Computed values

orthorhombic TlAlTiO₄ (Imm2, orthorhombic) | DFT-r2SCAN | highest hole effective mass in any crystal direction: 46.39 m_0 | energy separation to the next band at the valence band maximum: 0.37 eV | smallest splitting between the lowest and next conduction bands near the conduction band minimum: 0.58 eV | minimum splitting between the top two valence bands near the VBM: 0.05 eV
tetragonal strontium selenogallate (I422, tetragonal) | DFT-HSE06 | theoretical E_gap: 2.8 eV
KBaGe6 (P-6m2), wavelength: 633, thickness: 10 | r2SCAN+rVV10, for the best-conducting or the mean polarisation | energy of the lowest-lying plasmon mode for the most conducting or the mean polarization: 12.17 eV
hexagonal Dy₃WO₆(BO₃) (P6₃, hexagonal) | r2SCAN, for one domain at 0 K | magnitude of d33 along [001]: 1.2 pC/N
PtBeSi (Pnma), wavelength: 633, thickness: 10 | DFT-PBE | metric chroma (C*): 4 | fraction of incident solar radiation absorbed by a flat surface: 50 % | visible light transmission (VLT) at 10 nm film thickness: 21 % | hyperbolic bandwidth: 0.01 eV | reflectance difference between polarizations at 633 nm: 14 points
cubic Tl₂TeCl₆ (Fm-3m, cubic) | r2SCAN, averaged at 300 K | direction-averaged hole mass: 2.809 m_0
trigonal ZrVO₃(PO₄) (P-3, trigonal) | DFT-r2SCAN | electronic dielectric constant: 3.14 | wavenumber of the softest optical phonon: 28 cm^-1 | highest zone-centre vibrational frequency including the LO shift: 1174 cm^-1 | largest principal refractive index: 1.77 | maximum principal-axis Born charge Z* for Zr: 7.57 e
cubic La₃Po₄ (I-43d, cubic) | DFT-PBEsol | mean linear thermal expansion coefficient at 300 K (full QHA, PBEsol): 17.9 10⁻⁶/K | fraction of the positive contribution to thermal expansion canceled by modes with negative Grüneisen parameters at 300 K (PBEsol): 0.0 %
rhombohedral Mg₄As₂Te (R-3m, rhombohedral) | r2SCAN+rVV10 | volume: 22 Å³ per atom
orthorhombic LiBe₂(BO₃)F₂ (Ccc2, orthorhombic) | r2SCAN+rVV10 (remark: without LO-TO splitting) | maximum zone-center phonon frequency (no LO-TO splitting): 1413 cm^-1
orthorhombic Ca₃Pd (Cmcm, orthorhombic) | DFT-r2SCAN | magnetic moment per atom: 0.0 μB/atom
monoclinic TaSbO₄ (Cc, monoclinic) | r2SCAN+rVV10 | magnetic moment per atom: 0.0 μB/atom
tetragonal Zr₂MoCd (P4/mmm, tetragonal) | DFT-PBEsol | logarithmic average phonon frequency ω_log: 14.0 meV | clean-limit London penetration depth: 55 nm | clean-limit coherence length: 188 nm | superconducting gap anisotropy on the Fermi surface: 68 % | λep⟨(ħω)²⟩: 160 meV² | clean-limit depairing current density: 17 MA/cm²
hexagonal SrAs (P6₃/mmc, hexagonal) | DFT-r2SCAN | volume: 31 Å³ per atom
cubic rhodium triarsenide (Im-3, cubic) | a learned potential, Reuss's bound at 300 K, on a structure that the potential relaxed and DFT didn't | Reuss bulk modulus at 300 K from a machine-learning interatomic potential: 133.3 GPa [experimental value: bulk modulus 130 GPa (skutterudite)]
CsPb2Nb3O10 (Pmc21) | DFT-r2SCAN | ε_elec from r2SCAN: 4.92